Computed values

Compound & Symmetry & Functional & B_0 [GPa] \\
\hline
Ir2ReO6 & P42/mnm & DFT (r2SCAN) & 290 \\